First-principles data

hexagonal Gd₂MgO₄ (#194) | r2SCAN | magnetic moment per atom: 0.00 μB/atom
InZrSbO6 (P42nm) | r2SCAN+rVV10 | magnetic moment per atom: 0.00 μB/atom
TaCo3B2 (R-3m) | r2SCAN | magnetic moment per atom: 0.00 μB/atom
trigonal Ag₃Ge₂ (#164) | r2SCAN | magnetic moment per atom: 0.00 μB/atom
hexagonal YCo (#194) | r2SCAN | magnetic moment per atom: 0.00 μB/atom [observed: YCo (amorphous): saturation moment per atom = 0.3 μB (film, 4.2 K)]
rhombohedral LiMgHf₂Ir₂AlSn (#160) | r2SCAN | magnetic moment per atom: 0.00 μB/atom
Ca2RuIn (Fm-3m) | r2SCAN | magnetic moment per atom: 0.00 μB/atom
orthorhombic MnGeO₄ (#47) | r2SCAN | magnetic moment per atom: 0.00 μB/atom
monoclinic K₃Tm(PO₄)₂ (#11) | r2SCAN (remark: 4f moments left out) | magnetic moment per atom: 0.00 μB/atom
YGa3N4 (Cmc21) | r2SCAN | magnetic moment per atom: 0.00 μB/atom
rhombohedral GeAs₂S (#160) | rev-vdW-DF2 | magnetic moment per atom: 0.00 μB/atom
tetragonal ordered Cd₀.₄Zn₀.₆Se (#119) | r2SCAN | magnetic moment per atom: 0.00 μB/atom
triclinic BaBiCuF₇ (#2) | r2SCAN (remark: the magnetic order is undecided) | magnetic moment per atom: 0.00 μB/atom
rhombohedral NbPSe (#166) | r2SCAN+rVV10 (remark: the magnetic order is undecided) | magnetic moment per atom: 0.25 μB/atom
tetragonal FeO (#131) | r2SCAN+U | magnetic moment per atom: 0.00 μB/atom
BiIr2O6 (P-31m) | r2SCAN | magnetic moment per atom: 0.00 μB/atom